At the harmonic transition-state theory on RPBE//rev-vdW-DF2 level, the reaction HCOOH* → CHOH* + O* on Ru(0001) precovered with 3.1 Me-amd per nm² (1.59 nm² cell, Me-amd: N,N'-dimethylacetamidinate) (remark: the reactant is unbound in this method, so this means little) shows a log10 k_fwd (s⁻¹) at 200 °C of -2.2, a log10 k_fwd (s⁻¹) at 300 °C of 0.2 and a log10 k_fwd (s⁻¹) at 400 °C of 1.9.
According to BEEF-vdW on rescaled rev-vdW-DF2 geometries, Si/Ti-terminated TiSi(210) with one Si atom 5.0 Å below the surface replaced by S (axes b < c < a) (remark: the same calculation in rev-vdW-DF2 missed its lab check on pure metals) has a reaction energy for substituting S for Si, consuming H2S(g) and releasing H2(g) and Si(s) of 0.39 eV.
According to RPBE on r²SCAN geometries, the recoil ejection of Cl from the surface of aminated monoclinic HfO2(001), with 3.8 bridging NH2 and 3.8 bridging OH per nm², then modified (added HCl: 1.9 per nm²) (kick along the outward normal to the Cl atom, which has 2 Cl-Hf bonds to the surface and lies 0.96 Å below the highest atom, 1.06 nm² cell at 0 K) (remark: not checked against measurements) has a ΔE for removal of neutral Cl to infinity (all atoms frozen) of 4.88 eV.
At the G0W0@ωB97X-D3(BJ)//ωB97X-D3(BJ) level, gaseous Zr(NEt2)2 (name: bis(diethylamido)zirconium) (remark: not checked against measurements; a ground state's spin is unsure; spin-contaminated) shows a negative of the energy of occupied level 13 relative to vacuum, counted from the highest, degenerate levels grouped of 14.6 eV, a negative of the energy of occupied level 14 relative to vacuum, counted from the highest, degenerate levels grouped of 15.5 eV, a negative of the energy of occupied level 15 relative to vacuum, counted from the highest, degenerate levels grouped of 15.9 eV, a negative of the energy of occupied level 16 relative to vacuum, counted from the highest, degenerate levels grouped of 16.2 eV, a negative of the energy of occupied level 17 relative to vacuum, counted from the highest, degenerate levels grouped of 18.6 eV and a negative of the energy of occupied level 18 relative to vacuum, counted from the highest, degenerate levels grouped of 18.8 eV.
At the HSE06 level, V_Si near the interface of HfO2/SiO2 on Si(110) (2.8 Å into the Si from interface 1, the upper (110) face of Si against SiO2, at a site bonded to 4 Si) (remark: one site in one model) shows a total spin magnetisation in charge state +1 of 1 Bohr magnetons, a closest Si–Si distance across the vacancy at charge +1 of 2.63 Å and a largest Hirshfeld atomic magnetic moment, on Si, in charge state +1 of 0.41 Bohr magnetons.
At the HSE06 on r²SCAN geometries level, a Ga atom (bonded to 4 O; 2.37 Å from the defect) at interstitial H (charge -1; as H on metal; nearest metals Zn at 1.6 Å, Ga at 2.1 Å, Ga at 2.4 Å, Zn at 3.0 Å and Zn at 3.1 Å) in amorphous oxide of Ga and Zn in the atomic ratio 1:1 (remark: such values missed their lab check; a learned potential made the glass; usually not the lowest form at this charge) shows a C_Q (e²qQ/h) of ⁷¹Ga of -18.6 MHz.
According to LC-ωPBE-D3(BJ)/SMD//B3LYP-D4, Ta-N scission by OH⁻ at an oxidized Ta nitride surface (aqueous, cluster model TaO(OH)2-NHTaO(OH)2) (3 further explicit waters, etchant at 1 mol/L, hydrolysis) (remark: this method missed its lab check; the change with temperature is unreliable; the metal has fewer neighbors than in many solids, so may react far more easily than its film; the metal may hold too few waters; ωB97M-V's barriers on metals are below measured ones; forms with a further bridge, which can be much lower, were left out) has a log₁₀(k_TST/s⁻¹) per bond (80 °C, [etchant] = 1 M) of 6.2.
At the r²SCAN+rVV10 level, the band of the bend of OH bonded to Si (the lower in wavenumber of 2 such; 4 modes per cell) at the reacting site before the step O-H* + SiMe3Cl → O-SiMe3* + HCl on a-SiO2 with 4.1 surface OH sites per nm² (1.5 nm² cell) (remark: not checked against measurements; one small patch, and a learned potential made the glass) shows an infrared intensity per cell for polarization perpendicular to the surface of 110 km/mol.
According to PBEsol, the monoclinic P21/c phase of HfO2 with 12.5% of its cations replaced by Y, one adjacent cation plane after another along the c axis of the polar phase, and 3.12% of its O atoms removed for charge neutrality (stress-free, Hf28Y4O62 cell) (remark: not checked against measurements; a more distorted form of the stress-free polar phase is lower) has a relative energy (polar Pca2_1 phase = 0) of -34.3 meV per formula unit.
At the ωB97M-V//r²SCAN+rVV10 level, Si2H6 adsorbed on fluorinated bixbyite Y2O3(111) with 3.1 bridging F per nm² (coverage 0.52 per nm², intact) (remark: not checked against measurements) shows an adsorption energy (negative if bound) of -0.75 eV.
According to ωB97M-V/SMD//B3LYP-D4, the aqueous oxidation of the Si-Si bond of SiH(OH)-SiH2 in the ring SiH(OH)(SiH2)3 (a cluster model of amorphous silicon) by H2O2 (3 further explicit waters, etchant at 1 mol/L, multistep oxidation) (remark: this method missed its lab check; the change with temperature is unreliable) has a Gibbs free energy barrier at 80 °C (largest rise from the reactants or any preceding minimum) of 91.3 kJ mol⁻¹ and a log₁₀(k_TST/s⁻¹) per bond (80 °C, [etchant] = 1 M) of -0.6.
According to r²SCAN-D4//ωB97X-D3(BJ), the gas-phase dissociative ionization e⁻ + SbCl2(OiPr) → SbCl2⁺ + OiPr + 2 e⁻ (remark: not checked against measurements) has a 0 K thermochemical limit for the reaction of 11.36 eV.